Simulation summary

At the HSE level, Ti2Ru3Ga [P4/mmm] shows a GH of 118.6 GPa, a modulus of elasticity (Hill average) of 305.5 GPa, an elastic modulus C11 of 454.5 GPa, an elastic modulus C12 of 127.4 GPa, an elastic modulus C13 of 140.6 GPa and an elastic modulus C33 of 434.9 GPa.
At the PET-OMat-S (machine-learned potential) level, Ga2AlP2As [P-3m1] shows a GH of 37.37 GPa, a modulus of elasticity (Hill average) of 97.14 GPa, an elastic modulus C11 of 142.7 GPa, an elastic modulus C12 of 52.56 GPa, an elastic modulus C13 of 53.64 GPa and an elastic modulus C33 of 124.0 GPa.
At the r²SCAN level, ordered GaP0.5Sb0.5 [Cm] shows an average P-site bond length (4 nearest neighbors) of 2.402 Å.
At the HSE level, Ta4NiAl [I422] shows an E_form of -0.20 eV atom⁻¹.